| compound | space group | method | remark | energy of mixing ΔE_mix (reference states: LiSrCuF6 and LiSrCuCl6, both in space group P312) [meV/atom] |
|---|---|---|---|---|
| LiSrCuCl3F3 | P1 | HISS | not the ground state; doubtful: the cell and its end members may not have kept one structure | 7.914 |